DFT (r2SCAN) gives an O vacancy with added F near the interface of amorphous Al2O3 on amorphous InGaZnO4 (2.0 Å into the amorphous Al2O3 from interface 2) (remark: one site in one model; a lower structure may be missing; not checked against measurements) an energy gain on capture of a free F atom (positive if bound), Fermi level at the a-InGaZnO4 valence band maximum of 3.81 eV, an energy gain on capture of a free F atom (positive if bound), Fermi level at the centre of the a-InGaZnO4 gap of 4.57 eV and an E_bind of F (isolated-atom reference, positive = stable against loss of the atom), E_F at the amorphous InGaZnO4 CBM of 5.32 eV. DFT (r2SCAN) predicts that oxygen vacancy with incorporated fluorine near the interface of amorphous SiO2 on amorphous InGaZnO4, model 2 (2.1 Å deep in a-InGaZnO4, measured from interface 2) (remark: one site in one model; a lower structure may be missing; not checked against measurements) has an energy gain on capture of a free F atom (positive if bound), Fermi level at the a-InGaZnO4 valence band maximum of 3.10 eV, an energy gain on capture of a free F atom (positive if bound), Fermi level at the centre of the a-InGaZnO4 gap of 3.85 eV and an E_bind of F (isolated-atom reference, positive = stable against loss of the atom), E_F at the amorphous InGaZnO4 CBM of 4.61 eV.